| formula | space group | functional | result |
|---|---|---|---|
| PtIrNi$_6$ | P4/mmm | r2SCAN + SOC | magnetic anisotropy constant 5.88 MJ/m³; magnetic anisotropy energy 0.49 meV per magnetic atom; magnetic anisotropy field 18 T; magnetic hardness parameter 3.37; bound on the energy product 130 kJ/m³ |
| Pt$_3$Ni$_{12}$Fe | P4/mmm | r2SCAN + SOC | magnetic anisotropy constant -0.32 MJ/m³; magnetic anisotropy energy -0.029 meV per magnetic atom |
| Sc3Hf3MnSb2 | P-62m | r2SCAN + SOC | magnetic anisotropy constant 0.45 MJ/m³; magnetic anisotropy energy 0.56 meV per magnetic atom |
| GaCo$_2$SrN | Cmcm | r2SCAN + SOC | magnetic anisotropy constant 0.60 MJ/m³; magnetic anisotropy energy 0.14 meV per magnetic atom |
| AcFeN3 | C2/m | r2SCAN + SOC | magnetic anisotropy constant 0.43 MJ/m³; magnetic anisotropy energy 0.23 meV per magnetic atom |
| FeSr$_3$N$_3$ | Cmcm | r2SCAN + SOC | magnetic anisotropy constant 0.20 MJ/m³; magnetic anisotropy energy 0.16 meV per magnetic atom |
| Rh$_6$CrW | P4/mmm | r2SCAN + SOC | magnetic anisotropy constant -0.64 MJ/m³; magnetic anisotropy energy -0.44 meV per magnetic atom |